Calculated properties

We ran TPSS on Al₂STe₂ (space group Imm2, no. 44) and found that its formation energy is -0.62 eV/atom.
We ran hybrid DFT (HSE06) on BaGeBr₆ (space group Fm3̄m, no. 225) and found that its volume is 45.4 Å³/atom.
When In2Au4BiSb (space group Amm2) (-1.6% uniaxial strain along [010]) is calculated with DFT-PBEsol, the density of states within about 0.4 eV of the Fermi level is 0.371 states/eV per atom and the uniaxial stress, positive in tension is -0.564 GPa.
When SnSi₇C₃Ge₅ (space group R3m, no. 160) (+2.25% shear strain between [1-100] and [11-20]) is calculated with hybrid DFT (HSE06), the energy relative to the unstrained cell is 1.783 meV/atom and the shear stress is 1.452 GPa.
We ran MACE-MPA-0 (machine-learned potential) on ordered AlP₀.₈As₀.₂ (space group R3̄m, no. 166) and found that its elastic constant C44 is 50.87 GPa, its Poisson's ratio (Hill average) is 0.287, its longitudinal speed of sound in a polycrystal is 6.855 km/s, its transverse speed of sound in a polycrystal is 3.745 km/s and its elastic Debye temperature is 487.1 K.
When TiTa2Mo (space group Pm-3m) is calculated with DFT-PBEsol, the volume is 16.6 Å³/atom.
We ran MS-PBEl on VNi₂Al (space group P4/mmm, no. 123) (-2% biaxial strain in the (001) plane) and found that its volume is 11.6 Å³/atom.
When GdZnSi (space group P6̄m2, no. 187) is calculated with DFT (r2SCAN), the bulk modulus is 90 GPa.